Within TPSS, CdHfO3 [Pnma] (remark: doubtful: it includes the strain energy of another functional's geometry) is found to have a heat of formation of -2.58 eV atom⁻¹. K2Sb2SSe3 [P1] was studied in HSE, where its heat of formation equals -0.78 eV atom⁻¹.